Calculated properties

At the DFT (r2SCAN) level, tetragonal ordered Nb0.75Ta0.25Co in P4/mmm shows a volume of 14.6 Å³/atom.
At the DFT (PBEsol) level, orthorhombic AlCo3Mn4 in Immm shows a volume of 10.9 Å³/atom.
According to DFT (PBEsol), orthorhombic Cu2GeSe3 in Fdd2 (at 6 GPa) has a longest distance from Se to its first shell of neighbours of 2.449 Å and a change in volume of -6.940 %.
At the DFT (r2SCAN) level, monoclinic AlAs2GaIn2Sb2 in Cm (ε_[001] = -0.8%, uniaxial) shows a volume of 28.5 Å³/atom.